Simulation summary

crystal; space group; system; method; electronic density of states near the Fermi level (within about 0.2 eV) [states/eV per atom]
orthorhombic RhIr5(110) surface; Amm2, orthorhombic; 5.8 Å thick film; DFT (PBEsol); 1.200
Sc2Cu2Sn; P4/mbm; (101) surface, 6.2 Å film; r2SCAN meta-GGA; 0.653